Simulation summary

Within r²SCAN+U, Bi2NiGeO6 in R3 is found to have a mean Bader basin volume (Bi) of 17.3 Å³, a mean Bader basin volume (Ni) of 8.7 Å³, a mean Bader basin volume (Ge) of 6.2 Å³ and a mean Bader basin volume (O) of 11.8 Å³. Rb5ErHfMo6O24 in R-3c was studied in r2SCAN, where its mean Bader basin volume (Rb) equals 26.2 Å³, its mean Bader basin volume (Er) equals 12.9 Å³, its mean Bader basin volume (Hf) equals 10.0 Å³, its mean Bader basin volume (Mo) equals 11.0 Å³ and its mean Bader basin volume (O) equals 17.6 Å³. Na3Cd2PdO6 in C2/m, No. 12 was studied in r2SCAN, where its mean Bader basin volume (Na) equals 8.0 Å³, its mean Bader basin volume (Cd) equals 14.3 Å³, its mean Bader basin volume (Pd) equals 10.9 Å³ and its mean Bader basin volume (O) equals 13.8 Å³. Cs4Au6S5 in P31m, No. 157 was studied in r²SCAN+rVV10, where its mean Bader basin volume (Cs) equals 36.9 Å³, its mean Bader basin volume (Au) equals 30.4 Å³ and its mean Bader basin volume (S) equals 28.4 Å³. AgHgI3 in C2/m, No. 12 was studied in r²SCAN+rVV10, where its mean Bader basin volume (Ag) equals 23.7 Å³, its mean Bader basin volume (Hg) equals 28.0 Å³ and its mean Bader basin volume (I) equals 44.0 Å³. Within r2SCAN, AgAuSn4 in I-4m2 is found to have a mean Bader basin volume (Ag) of 21.6 Å³, a mean Bader basin volume (Au) of 25.4 Å³ and a mean Bader basin volume (Sn) of 24.6 Å³. YAg2SnS4 in P2/m, No. 10 was studied in r2SCAN, where its mean Bader basin volume (Ag) equals 18.6 Å³, its mean Bader basin volume (Y) equals 14.3 Å³, its mean Bader basin volume (Sn) equals 18.1 Å³ and its mean Bader basin volume (S) equals 24.6 Å³. Within r2SCAN, TlGeRuO6 in P312, No. 149 is found to have a mean Bader basin volume (Tl) of 15.6 Å³, a mean Bader basin volume (Ge) of 6.1 Å³, a mean Bader basin volume (Ru) of 9.8 Å³ and a mean Bader basin volume (O) of 12.2 Å³. Within r2SCAN, ordered Ba0.5Sr0.5Ir in Amm2, No. 38 is found to have a mean Bader basin volume (Ba) of 29.1 Å³, a mean Bader basin volume (Sr) of 21.7 Å³ and a mean Bader basin volume (Ir) of 33.6 Å³. Within r²SCAN+rVV10, C20H16Cl2O4 in P-1, No. 2 is found to have a mean Bader basin volume (C) of 9.8 Å³, a mean Bader basin volume (H) of 6.0 Å³, a mean Bader basin volume (O) of 15.0 Å³ and a mean Bader basin volume (Cl) of 29.5 Å³. Nb10Ge7 in P-3m1 was studied in r2SCAN, where its mean Bader basin volume (Nb) equals 15.4 Å³ and its mean Bader basin volume (Ge) equals 18.7 Å³. Rb2PdCrS4 in Fddd, No. 70 was studied in r²SCAN+rVV10, where its mean Bader basin volume (Rb) equals 26.8 Å³, its mean Bader basin volume (Pd) equals 20.3 Å³, its mean Bader basin volume (Cr) equals 9.7 Å³ and its mean Bader basin volume (S) equals 30.5 Å³.